DFT results

wurtzite-derived CdGeN2; Boltzmann equation in r²SCAN; r2SCAN BTE coherent share of κ_lat at 300 K: 1.00 %; lattice thermal conductivity anisotropy ratio κ_max/κ_min at 300 K (BTE, r2SCAN): 1.18; smallest principal value of the lattice thermal conductivity tensor at 300 K calculated with the r²SCAN functional: 23.3 W m-1 K-1; average phonon broadening relative to mode frequency at 300 K from the BTE with the r2SCAN functional: 0.70 %; r2SCAN BTE lattice thermal conductivity at 300 K, averaged over x, y and z: 25.98 W m-1 K-1
monoclinic GaPd8Ge2 (C2/m); r2SCAN; mean atomic volume: 15 Å³/atom
monoclinic Bi2CaSe4 (Pm), pair: Bi Ca; a learned potential, in random cells that it relaxed and DFT didn't; MLFF-predicted energy of ordering for MLFF-relaxed structures not relaxed in DFT: 21 meV per atom
trigonal Sr2BaO3 (P-3m1), wavelength: 248, thickness: 2000, diameter: 80, bias: 5, gap: G0W0, bands: semilocal; G0W0@r²SCAN, with r²SCAN's spin-orbit correction; computed band gap energy Eg of the photodiode material: 4.80 eV